{"formula": "monoclinic Hf2V2C3", "sg": "C2/m", "xc": "DFT-r2SCAN", "lowest plasma frequency of any direction [eV]": 2.56, "highest plasma frequency of any direction [eV]": 3.64, "plasma frequency along a [eV]": 3.23, "plasma frequency along b [eV]": 3.64, "plasma frequency along c [eV]": 2.74, "root-mean-square Fermi velocity [10⁵ m/s]": 3.74}
{"formula": "hexagonal Y5Si3H", "sg": "P6_3/mcm", "xc": "DFT-r2SCAN", "lowest plasma frequency of any direction [eV]": 1.80, "highest plasma frequency of any direction [eV]": 2.71, "plasma frequency along a [eV]": 1.80, "plasma frequency along b [eV]": 1.80, "plasma frequency along c [eV]": 2.71, "root-mean-square Fermi velocity [10⁵ m/s]": 2.86}
{"formula": "heideite (FeTi2S4)", "xc": "DFT-r2SCAN", "lowest plasma frequency of any direction [eV]": 1.58, "highest plasma frequency of any direction [eV]": 2.44, "root-mean-square Fermi velocity [10⁵ m/s]": 2.73, "resistivity times mean free path [10⁻¹⁶ Ω m²]": 31.9, "resistivity times mean free path, along the best axis [10⁻¹⁶ Ω m²]": 25.0, "resistivity times mean free path, along the worst axis [10⁻¹⁶ Ω m²]": 53.0}
{"formula": "Y2CuGe4", "sg": "Amm2", "xc": "r2SCAN+rVV10", "lowest plasma frequency of any direction [eV]": 2.41, "highest plasma frequency of any direction [eV]": 4.81, "plasma frequency along a [eV]": 4.81, "plasma frequency along b [eV]": 4.52, "plasma frequency along c [eV]": 2.41, "root-mean-square Fermi velocity [10⁵ m/s]": 6.71}
{"formula": "orthorhombic Ti4SiN2", "sg": "Cmcm", "xc": "DFT-PBEsol", "lowest plasma frequency of any direction [eV]": 2.00, "highest plasma frequency of any direction [eV]": 4.09, "plasma frequency along a [eV]": 4.09, "plasma frequency along b [eV]": 2.00, "plasma frequency along c [eV]": 2.94, "root-mean-square Fermi velocity [10⁵ m/s]": 2.96}
{"formula": "rhombohedral Li2Ca2Cu15", "sg": "R-3m", "xc": "DFT-r2SCAN", "lowest plasma frequency of any direction [eV]": 4.99, "highest plasma frequency of any direction [eV]": 5.90, "plasma frequency along a [eV]": 4.99, "plasma frequency along b [eV]": 4.99, "plasma frequency along c [eV]": 5.90, "root-mean-square Fermi velocity [10⁵ m/s]": 6.84}
{"formula": "Sr4Nb5O15", "sg": "C2/m", "xc": "DFT-r2SCAN", "lowest plasma frequency of any direction [eV]": 3.59, "highest plasma frequency of any direction [eV]": 3.73, "plasma frequency along a [eV]": 3.66, "plasma frequency along b [eV]": 3.73, "plasma frequency along c [eV]": 3.65, "root-mean-square Fermi velocity [10⁵ m/s]": 5.84}
{"formula": "cubic MgNi2Sn", "sg": "Fm-3m", "xc": "DFT-r2SCAN", "lowest plasma frequency of any direction [eV]": 6.54, "highest plasma frequency of any direction [eV]": 6.54, "plasma frequency along a [eV]": 6.54, "plasma frequency along b [eV]": 6.54, "plasma frequency along c [eV]": 6.54, "root-mean-square Fermi velocity [10⁵ m/s]": 7.03}
{"formula": "tetragonal ZrVSi", "sg": "P4/nmm", "xc": "DFT-r2SCAN", "lowest plasma frequency of any direction [eV]": 2.63, "highest plasma frequency of any direction [eV]": 4.08, "plasma frequency along a [eV]": 4.08, "plasma frequency along b [eV]": 4.08, "plasma frequency along c [eV]": 2.63, "root-mean-square Fermi velocity [10⁵ m/s]": 4.44}
{"formula": "tetragonal BaPt3Si", "sg": "P4mm", "xc": "DFT-r2SCAN", "lowest plasma frequency of any direction [eV]": 3.32, "highest plasma frequency of any direction [eV]": 3.62, "plasma frequency along a [eV]": 3.32, "plasma frequency along b [eV]": 3.32, "plasma frequency along c [eV]": 3.62, "root-mean-square Fermi velocity [10⁵ m/s]": 7.16}